Simulation summary

DFT-r2SCAN predicts that a (110) slab of AuIn2 intermetallic (space group Fm-3m, No. 225) (4.6 Å thick) (remark: doubtful) has a density of states within about 0.2 eV of the Fermi level of 0.520 states/eV per atom.
DFT-PBEsol gives HfZr2NbN4 (space group P-6m2) a density of states within about 0.2 eV of the Fermi level of 0.357 states/eV per atom.
DFT-PBE predicts that the (11-20) surface of MgSnBi2 (space group R3m) (7.3 Å film) has a density of states within about 0.2 eV of the Fermi level of 0.691 states/eV per atom.
r2SCAN+D3(BJ)-ATM predicts that a (10-10) slab of delta-AuSn (space group P6_3/mmc, No. 194) (3.8 Å thick) has a density of states within about 0.2 eV of the Fermi level of 0.633 states/eV per atom.
DFT (LDA) predicts that the chromium zinc telluride CrZnTe2 (space group R-3m, No. 166) (remark: not the ground state) has a density of states within about 0.2 eV of the Fermi level of 0.465 states/eV per atom, a mean Fermi velocity of 4.424 10⁵ m/s, a spin polarisation near the Fermi level of 3.09 % and a largest spin moment on one atom of 3.108 μB.
DFT-r2SCAN gives L11 PtPd (space group R-3m) a density of states within about 0.2 eV of the Fermi level of 1.815 states/eV per atom and a mean Fermi velocity of 3.456 10⁵ m/s.
PBE+D3(BJ) gives a sheet of neodymium lanthanum telluride NdLaTe6 (space group Amm2, No. 38) (1 layer thick) (remark: doubtful) a density of states within about 0.2 eV of the Fermi level of 0.415 states/eV per atom and a spin polarisation near the Fermi level of 41.70 %.
DFT-PBE predicts that Sn3CGe2 (space group P3m1, No. 156) (remark: doubtful) has a density of states within about 0.2 eV of the Fermi level of 0.126 states/eV per atom.
DFT-PBE predicts that a (010) slab of cobalt copper silicide CoCuSi2 (space group Pmn2_1, No. 31) (5.2 Å thick) has a density of states within about 0.2 eV of the Fermi level of 0.746 states/eV per atom.
DFT (LDA) gives the (110) surface of MoGeSi (space group I4mm) (4.6 Å film) a density of states within about 0.2 eV of the Fermi level of 0.727 states/eV per atom.
r2SCAN+rVV10 gives a (11-20) slab of WC-type MoP (4.8 Å thick) a density of states within about 0.2 eV of the Fermi level of 0.351 states/eV per atom.
DFT-PBEsol predicts that a (111) film of nickel silicide NiSi2 (roughly 9 Å in thickness, outermost Si sites occupied by W) (remark: doubtful) has a density of states within about 0.2 eV of the Fermi level of 0.693 states/eV per atom and a largest spin moment on one atom of 1.167 μB.